At the CCSD(T)//ωB97X-D3(BJ) level, the gas-phase dissociation SiF2(OEt) → SiF2 + OEt (remark: not checked against measurements; a structure keeps a stray imaginary mode) shows a bond dissociation energy at 0 K of 2.88 eV. According to RPBE//rev-vdW-DF2, detachment of CO from surface-bound Ir(CO), with both CO and Ir staying adsorbed, on Ir(111) (remark: this method puts whole depositions too far uphill) has a reaction energy (each species adsorbed separately) of 0.26 eV. At the RPBE//r2SCAN+rVV10 level, the ligand transfer O* + NbF5 → O-NbF4* + F*, which hands F to a top Hf atom (originally bonded to 5 O) on bare amorphous HfO2 surface (1.19 nm² surface cell) (remark: not checked against measurements; a higher saddle may lie on the way; a ligand has nearly transferred in the adsorbed state; one patch of a glass that a learned potential made) shows an activation barrier (from the adsorbed state) of 0.61 eV. At the ωB97X-D3(BJ) level, gaseous LuF2⁻ (singlet, anion of: lutetium difluoride) shows a Hirshfeld charge on the Lu atom of -0.17 e and a Hirshfeld charge on each F atom of -0.41 e. At the HSE level, a titanium interstitial defect in HfZrO4 (space group Cmmm, #65) (μi = μi(pure element) for every species) (remark: a lower state may be missing; a hybrid suits this metal reservoir poorly; not checked against measurements) shows a formation energy with Fermi level in mid gap of -2.64 eV, a most stable charge with Fermi level in mid gap of 4 e, a formation energy with Fermi level at valence band top (charge +4) of -13.28 eV, a formation energy with Fermi level at valence band top (charge +3) of -10.48 eV, a formation energy with Fermi level at valence band top (charge +2) of -6.68 eV and a formation energy with Fermi level at valence band top (charge +1) of -2.31 eV. At the RPBE//rev-vdW-DF2 level, Rh(111) with adsorbed H2O (remark: the same calculation in rev-vdW-DF2 missed its lab check) shows an adsorption energy (negative if bound) of -0.08 eV. At the r2SCAN+rVV10 level, the 180° domain wall on (21-30) in wurtzite LiI (an IDB* with a kink every 2½ cells, whose step moves those kinks, at +3% biaxial strain across the polar axis) (remark: not checked against measurements; small changes of the gap are unreliable) shows a theoretical band gap (of a single domain, on the supercell's k-mesh) of 4.8 eV, a theoretical band gap (with the walls, on the supercell's k-mesh) of 4.8 eV, a valence band edge relative to a single domain's of 0.02 eV and a conduction band edge relative to a single domain's of 0.00 eV. According to rev-vdW-DF2//r2SCAN+rVV10, the removal of one surface atom as AlCl3(g) on AlN(0001) (initially 0.75 ML NH2 + 0.25 ML NH3 filling the Al top sites) with 3.0 Cl atoms per nm² in place of NH2 (1.00 nm² surface cell) (remark: not checked against measurements; an upper bound; the polar slab has an unscreened field) has a removal energy (at the easiest site found, with any ligands taken from the surface) of 7.29 eV.